{"compound": "(112̄0) MoNbN₂ surface", "space_group": "#187", "system": "5.9-Å-thick slab", "method": "AM05", "average DOS within approximately ±0.2 eV of the Fermi level [states/eV per atom]": 0.502}